Crystal; Symmetry; Theory; Remark; Mixing energy relative to Ni₂Al and Pt₂Al in the Pnma structure [meV/atom]
orthorhombic Ni-Pt-Al compound NiPtAl; Pnma, orthorhombic; vdW-DF2; doubtful: it includes the strain energy of another functional's geometry; -31.57